- ordered Cs₀.₅Rb₀.₅CuHfN₂ in I4̄2m, tetragonal, +1.5% biaxial strain in the (001) plane: PBE a-axis lattice constant 5.434 Å, c-axis length 13.47 Å, density 6.334 g/cm^3, mean distance to the closest neighbouring atom 2.303 Å, shortest Cu–X distance (X in the first shell) 2.094 Å, longest Cu bond length in the first coordination shell 2.187 Å
- TaWMo₂Si₈ in Pmmm, orthorhombic, +1.5% biaxial strain in the (100) plane: r²SCAN a-axis lattice constant 3.182 Å, b lattice parameter 6.551 Å, c-axis length 8.022 Å, density 7.758 g/cm^3, mean distance to the closest neighbouring atom 2.627 Å, shortest Si–X distance (X in the first shell) 2.601 Å